| formula | space group | system | theory | remark | result |
|---|---|---|---|---|---|
| Sc2MnMoO6 | R3 | - | DFT (r2SCAN) | - | cell length a 5.306 angstrom; c-axis length 14.25 angstrom; theoretical density 4.829 g cm⁻³; average nearest-neighbor distance 2.056 angstrom; mean bond length at the Sc site for 6-fold coordination 2.134 angstrom |
| CsRbLi2Cd2Te4 | C222 | - | hybrid DFT (HSE06) | - | calculated VBM–CBM gap 2.32 eV |
| MnCd6 | Cmcm | - | DFT (PBEsol) | - | atomic volume 19.9 Å^3/atom |
| Ag2PdSn | P-6m2 | - | HISS | - | DOS within ~0.4 eV of E_F 0.328 states/eV per atom |
| InGa3P3Sb(11-20) surface | P3m1 | 6.0-Å-thick slab | DFT (r2SCAN) | - | average nearest-neighbor distance 2.395 angstrom; extent of the slab's atomic coordinates along the surface normal 4.868 angstrom; shortest nearest-neighbor distance 2.296 angstrom |
| CsRb2Ag3BiSb | R3m | - | PBEsol+D3 | - | hole effective mass (harmonic mean over directions) 0.550 m0; mixing enthalpy with respect to R-3m CsRb2Ag3Bi2 and R-3m CsRb2Ag3Sb2 0.801 meV/atom |
| MoTe2 | - | V substituting for Mo in a sheet, 1 in 12 | DFT (PBEsol) | - | calculated largest gap near E_F 1.128 eV; calculated occupied-unoccupied gap 0.000 eV |
| In2GaSb3 | C2/m | Cd at the Ga position, 1/4 substitution | DFT (PBEsol) | - | substitution energy E_sub 0.07 eV |
| LaIrRhSnP | P4/nmm | neutral Sn-on-Rh antisite, 30-atom cell | DFT (PBEsol) | - | DOS within ~0.4 eV of E_F 0.469 states/eV per atom |
| Sn3GeS3Se5 | P3m1 | Cr at the Sn position (site 2 of 3), 1/12 substitution | rVV10 | doubtful: it relaxed to a cell whose proportions differ from the given one's by over 8% | net spin magnetization integrated over the cell 2.5 Bohr magnetons; maximum spin magnetic moment on a single atom 2.635 Bohr magnetons |
| Mg3RhAl3Si2(10-10) surface | P-62m | 11.6-Å-thick slab | HISS | - | DOS within ~0.2 eV of E_F 0.263 states/eV per atom |
| Sr4AlGa5 | Amm2 | - | BLYP | doubtful: it includes the strain energy of another functional's geometry | ΔE_f -0.55 eV atom⁻¹ |